Computed values

Q: What does r2SCAN meta-GGA give for InCdRbI₆ (space group P312)?
A: The formation enthalpy is -1.05 eV per atom.

Q: What does rVV10 give for Ga₂SeS (space group P3m1) (+0.5% uniaxial strain along [1-100])?
A: The min. optical phonon freq. at Γ (imag. as negative) is 20.88 cm^-1.

Task: estimate the TM result for Sc₂SbSe (space group P4/mmm).
Answer: formation enthalpy -1.31 eV per atom

Q: What does WC give for WZrO4 (space group Imm2)?
A: The mean density of states in a window of roughly ±0.2 eV centred on E_F is 0.637 states/eV per atom.

Task: estimate the r2SCAN meta-GGA result for ZnRh3 (space group P-6m2).
Answer: ρ(300 K) 15.4 μΩ cm

Task: estimate the HISS result for Ga₃Rh₃W₂VTi₃ (space group Imm2) (remark: not the ground state).
Answer: mean density of states in a window of roughly ±0.4 eV centred on E_F 0.214 states/eV per atom, spin polarisation near the Fermi level -67.12 %, largest on-site spin moment 2.800 μB and energy of mixing ΔE_mix (reference states: TiVRhGa and TiWRhGa, both in space group F-43m) -79.74 meV/atom

Q: What does HSE06 hybrid DFT give for AlB₃N₃P (space group Cm)?
A: The computed band-gap energy is 1.53 eV.

Task: estimate the r2SCAN meta-GGA result for Al3As2Sb (space group P3m1).
Answer: m_e* 0.33 m0